compound, space group, functional, result
YBiSc2(BO3)4, "P-1, #2", r2SCAN, shear modulus 67 GPa; tensile modulus 175 GPa
Pt4Bi3Sb5, Pm, r2SCAN, cell volume per atom 25 Å³ per atom
SrLuGa3S7, "P31c, #159", r2SCAN+rVV10, cell volume per atom 23 Å³ per atom
ordered RbCdBr0.5Cl2.5 (2 1 1), "Pmc2_1, #26", r2SCAN+rVV10, E_surf 0.4 J/m²
YVO3 (1 1 2), "Pnma, #62", r2SCAN, E_surf 1.5 J/m²
TiTaS, "P4/nmm, #129", r2SCAN, bulk modulus B_0 65 GPa
Li2ZnO2, P63/mmc, G0W0 from r2SCAN, calculated G₀W₀ quasiparticle band gap 4.00 eV
ScCo2Si2, I4/mmm, "r2SCAN, from the Fermi surface", average unscreened plasma frequency 4.13 eV
Hf2ZrTa2FeOs6Ir3Al5, "P1, #1", r2SCAN, cell volume per atom 15 Å³ per atom
YIrO4, "P2_1/c, #14", HSE06, calculated energy band gap 1.2 eV
ZrTa2Al2C2, R-3m, r2SCAN, ρ_calc 8.55 g/cm³; signed distance to the hull of all other phases (positive above) 109 meV/atom; E_coh 6.86 eV per atom; density of states at the Fermi energy 0.37 per eV per atom
Hg5Ga2Se8 (0 0 1), "P-4, #81", r2SCAN, E_surf 0.2 J/m²